| formula | symmetry | case | method | remark | result |
|---|---|---|---|---|---|
| outward O diffusion step at the CoSi(100) surface terminated by Co and Si | - | 8 O adatoms per cell (10.3 per nm²), the least tightly bound one going from its lowest-energy absorbed state 2.15–4.3 Å deep to the lowest-energy one up to 2.15 Å deep, the rest staying on the surface | BEEF-vdW on rescaled rev-vdW-DF2 geometries | not checked against measurements; not the effective barrier, as the route passes a lower minimum that would trap the atom | energy of the saddle point relative to the starting site (without zero-point energy) 0.85 eV |
| an N dangling bond (backed by three Ga) with added F near the interface of SiO2 on the polar faces of GaN | - | 1.1 Å into the GaN from interface 2, the N face, (000-1), of GaN against SiO2 | r2SCAN | one site in one model; the site was built around H, so may be tight; a lower structure may be missing; the passivant doesn't stay bonded at the defect; the defect moves or rebonds away from this site; not checked against measurements | passivation reaction energy (negative if exothermic) exchanging atoms with F2 molecules (Fermi level at mid-gap of GaN) -1.38 eV; passivation reaction energy (negative if exothermic) from HF, releasing 1/2 H2 (Fermi level at mid-gap of GaN) 1.43 eV |
| adsorbed N₂ on Ir(111) with preadsorbed CH₂CHCH₂ at 2.9 per nm² | - | slab cell with a surface area of 1.03 nm² | rev-vdW-DF2 | - | net Bader charge on the adsorbate -0.28 e; work function change on adsorption 0.23 eV; highest harmonic wavenumber of the adsorbate 2088 cm-1 |
| amorphous oxide of Ga and Zn in the atomic ratio 5:1 | - | Ga atom (bonded to 4 O at 1.82 to 1.91 Å) (the lower in coupling of 2 such), defect-free, melt-quenched sample 3 | r2SCAN | such values missed their lab check; a learned potential made the glass | quadrupole coupling C_Q of ⁷¹Ga 17.6 MHz; field-gradient asymmetry η 0.26 |
| pristine Ru(0001) | - | band of the C-C stretch of CH bonded to two C and two Ru (mixed with the Ru-C stretch of C bonded to two C and four Ru; bend of CH bonded to two C and two Ru; the lower in wavenumber of 2 such; one mode per cell) at the reacting site after the step RuCp2 → C10H9Ru* + H* (RuCp2 dissociates at a C-H bond of a ring), 1.0 nm² per periodic cell | PBEsol | such values missed their lab check in r2SCAN+rVV10; the product may have lower forms | harmonic wavenumber 908 cm-1 |
| α-cristobalite SiO₂(101) with 4.9 Q³ silanols/nm² | - | N atom (in C3H11AlNO3; bonded to 3 C and Al) of the adsorbed product of the step O-AlH2(NMe3)* + O3 → O-AlH(NMe3)(OOOH)* (earlier: AlH3(NMe3) binds at O-H and loses H as H2), at a coverage of 0.61/nm² | r2SCAN+rVV10 | the product may have lower forms | bond length N-C 1.48 Å; bond length N-Al 2.00 Å; height above the adsorbate-free surface's top heavy atom 2.2 Å |
| the reaction 31 NiCp(NO)(g) + 31 SiHCl3(g) + 105 H2(g) → Ni31Si12(s) + 31 CpH(g) + 19 SiCl2(g) + 55 HCl(g) + 31 NH3(g) + 31 H2O(g) | - | - | ωB97M(2) with measured sublimation enthalpies and rev-vdW-DF2's formation energy of the solid | the same calculation in ωB97M-V missed its lab check | reaction enthalpy at 298 K -32.44 eV |
| SiCl₂N(CH₃)₂* dissociation into N(CH₃)₂* and SiCl₂* on the Si/Ti-terminated Ti₅Si₃(0001) surface | - | - | optB88-vdW//rev-vdW-DF2 | not checked against measurements; the program warned about an electronic state | reaction energy (each species adsorbed separately) -0.18 eV |
| Bi substituting for Mo in free-standing monolayer 2H-MoTe₂ | - | - | dielectric-dependent range-separated hybrid r2SCAN | such values missed their lab check | transition level above valence band (+1/0) 0.40 eV; transition level below conduction band (+1/0) 1.51 eV; transition level relative to the vacuum level (+1/0) -5.00 eV; transition level above valence band (0/-1) 1.06 eV; transition level below conduction band (0/-1) 0.85 eV; transition level relative to the vacuum level (0/-1) -4.34 eV |
| unsupported (010) nanosheet comprising 6 cationic layers of orthorhombic Pca21-ZrO₂ | - | polar along c, each face carrying 2 × 2 F in place of 2 O per 27 Å² | one-shot HSE06 on r2SCAN+rVV10 orbitals and geometries | not checked against measurements; the bare film is only metastable; it may have no barrier to the lower form; only metastable | energy change from the bare film (per O replaced by 2 F, taking up HF and giving off H2O, negative if favorable) -2.294 eV; change in ionisation energy from the bare film (from the bulk band edge, mean of both faces) 1.19 eV |
| luzonite Ga₀.₇₅Al₀.₂₅As | - | C at an interstitial site (Cᵢ), alloy with ordered site occupancies | DD-RSH-CAM | a lower state may be missing; this method missed its lab check on levels | emission width at 300 K (hole capture at charge -1) 0.34 eV |
| rutile (TiO₂) | - | Ni-for-Ti substitution (NiTi), charge +1, spin 1/2, about C1 symmetry, nucleus: Ti with 6 O at 1.82 to 2.24 Å, 2.24 Å from the atom with the most spin | r2SCAN on HSE06 geometries | this charge is never the stable one; the ground state is unsure | net spin on the atom (in its Voronoi cell) -0.016 electrons |
| adsorbate-free (111) surface of CoSi₂ with Si/Co/Si as its top three atomic layers | - | surface Co atom (bonded to 7 Si, and to O and Ru of the adsorbate; 0.7 Å below the adsorbate-free surface's top heavy atom) beside reacted RuO4 (split into O3Ru (on Co and Si) and O (on Co and Si)), at a coverage of 0.91/nm² | r2SCAN ΔSCF on r2SCAN+rVV10 geometries | its lab check passed, but had no case like this; other products may be lower | core-level Co 2p3/2 binding-energy shift (relative to the substrate's own line) -0.46 eV; initial-state part of the Co 2p3/2 shift (relative to the substrate's own line) -0.19 eV; final-state (screening) part of the Co 2p3/2 shift (relative to the substrate's own line) -0.27 eV |
| amorphous In-Ga-Zn-O (In:Ga:Zn = 3:2:1) | - | In atom (neighbours O at 2.13, 2.15, 2.16, 2.17, 2.18 and 2.42 Å; nearest metal Ga at 2.86 Å; 5.12 Å from the defect) at an O vacancy with one H 3.4 Å away (charge 0; as H on metal; the missing O was bonded to 1 Ga and 3 Zn; the metals nearest to the vacant site are Zn at 1.7 Å, Ga at 1.8 Å, Zn at 2.0 Å, In at 3.2 Å and Ga at 3.5 Å) | r2SCAN | a learned potential made the glass; this form is never the stable one in HSE06 | net s spin on the atom (in its PAW sphere) 0.002 electrons; net p spin on the atom (in its PAW sphere) 0.002 electrons; net d spin on the atom (in its PAW sphere) 0.002 electrons |
| amorphous oxide of In and Ga in the atomic ratio 3:1 | - | O atom (bonded to 3 In and 1 Ga; 2.91 Å from the defect) at an O vacancy holding one H (charge +1; as H on metal; the missing O was bonded to 3 In and 1 Ga; nearest metals Ga at 1.8 Å, In at 2.2 Å, In at 2.3 Å, In at 2.8 Å and Ga at 3.4 Å) | HSE06 on r2SCAN geometries | such values missed their lab check; a learned potential made the glass | quadrupole coupling C_Q of ¹⁷O 1.60 MHz |
| rutile SnO2 | P42/mnm | Ga on Sn's site next to N on O's site, charge -1, spin 1/2, about C2v symmetry, nucleus: O with 3 Sn at 2.05 to 2.07 Å, 3.22 Å from the atom with the most spin, mean of 2 alike | HSE06 | - | principal ¹⁷O hyperfine value (smallest in size) 2.07 MHz; principal ¹⁷O hyperfine value (middle in size) 2.19 MHz; principal ¹⁷O hyperfine value (largest in size) 3.03 MHz; core-polarization part of the isotropic ¹⁷O hyperfine coupling -0.38 MHz |
| Si(100)(2×1) with 0.5 ML OH and 0.5 ML H paired on each dimer, with OH confined to one side of the row | - | Hf atom (bonded to 4 N, and to O of the surface) of intact adsorbed Hf(NEtMe)4, at a coverage of 0.42/nm² | HSE06 ΔSCF on r2SCAN+rVV10 geometries | not checked against measurements; the surface is metastable, as it has a lower form; at best metastable, as a reacted form is lower; less sure for a transition metal in a compound | core-level Hf 4f7/2 binding-energy shift (relative to Hf bonded to 4 N in gaseous Hf(NEtMe)4) -0.19 eV |
| amorphous oxide of Ga and Zn in the atomic ratio 1:5 | - | Zn atom (bonded to 4 O; 3.31 Å from the defect) at interstitial H (charge -1; as H on metal; nearest metals Zn at 1.6 Å, Ga at 2.6 Å, Zn at 2.7 Å, Zn at 3.0 Å and Ga at 3.0 Å) | HSE06 on r2SCAN geometries | such values missed their lab check; a learned potential made the glass; usually not the lowest form at this charge; includes a lasting rearrangement of the glass | quadrupole coupling C_Q of ⁶⁷Zn 16.4 MHz |
| Si₃H₈ adsorbate on Ni/Si-terminated NiSi(111) with a preadsorbed Me-amd density of 1.9 nm⁻² | - | 1.54 nm² cell, Me-amd: N,N'-dimethylacetamidinate | rev-vdW-DF2 | this method missed its lab check on clean surfaces; the layer rearranges into a higher form than its reference, and a lower one may exist; an adsorbed state may be short-lived; it may split as it lands; the search may have missed a lower arrangement of the layer; the clean surface's cell may differ in width | change in adsorption energy from the clean surface (positive if weaker) 0.11 eV |
| AlOs | Pm3̄m | vacancy-assisted Fe migration, replacing aluminum, with an aluminum-site vacancy as its partner | r2SCAN | in the lowest pair an atom of Os has filled the Al vacancy and left its own site empty | Bader charge of Fe (in the lowest state) 0.62 e; magnetic moment of Fe (in the lowest state) 2.59 μB; relaxation volume (in the lowest state) -2.1 Å³; shortest Fe-Os distance (in the lowest state) 2.55 Å; shortest Fe-Al distance (in the lowest state) 3.00 Å |
| MoN | Pnma | vacancy-assisted vanadium migration, replacing molybdenum, paired with a molybdenum vacancy, with b < c < a | r2SCAN | - | Bader charge of V (in the lowest state) 1.60 e; magnetic moment of V (in the lowest state) 1.31 μB; relaxation volume (in the lowest state) -7.6 Å³; shortest V-N distance (in the lowest state) 2.10 Å; shortest V-Mo distance (in the lowest state) 2.68 Å |
| α-Al₂O₃ | - | Si–O complex (Si_Al–Oᵢ), charge 0, spin 1/2, about C1 symmetry, nucleus: Al with 7 O at 1.87 to 2.15 Å, 1.87 Å from the atom with the most spin | r2SCAN on HSE06 geometries | this charge is never the stable one | quadrupole coupling eQVzz/h of ²⁷Al 2.21 MHz; net spin on the atom (in its Voronoi cell) -0.006 electrons |
| Cu substituting for Mo at the coincidence interface of tetragonal MoSi2(110) with bcc Ta(110) | - | one solute atom per 1.06 nm², matched at 3:7 surface cells, rotated by 24.7°, Ta strained by 1.4% and -3.1% | r2SCAN | not checked against measurements; an idealized interface, with no sites tried inside the Ta | segregation energy from a substitutional site in bulk MoSi2 (negative if bound) (most stable site) -1.73 eV |
| HBr-modified Ge(100) (1.6 HBr nm⁻² added to the bare p(2×2) buckled-dimer surface) | - | recoil ejection of Br from the surface, outermost Br coordinated to 1 Ge of the surface, kicked straight out along the normal, lateral cell area 1.28 nm², 0 K | r2SCAN+rVV10 on r2SCAN geometries | the same calculation in r2SCAN missed its lab check on differences between elements' cohesive energies | frozen-atom removal energy (to take neutral Br far away with every atom frozen) 3.40 eV |